DFT results

oxygen vacancy near the a-Al2O3/a-InGa3Zn2O8 interface, 1.2 Å from interface 1 on the amorphous Al2O3 side | TASK (remark: one site in one model; one charge is only metastable; a nearby site is lower; a lower state of another sort isn't counted; includes a wider rearrangement of the stack; a lower structure may be missing; the same calculation in HSE06 missed its lab check) | transition level above valence band of amorphous InGa3Zn2O8 (+2/+1) 2.73 eV
defect complex of Al_Ga and H near the interface of amorphous HfO2 on amorphous InGa3Zn2O8, 1.1 Å from interface 1 on the amorphous InGa3Zn2O8 side | r²SCAN (remark: one site in one model; one charge is only metastable; the same calculation in HSE06 missed its lab check) | transition level above valence band of amorphous InGa3Zn2O8 (+1/-1) 3.15 eV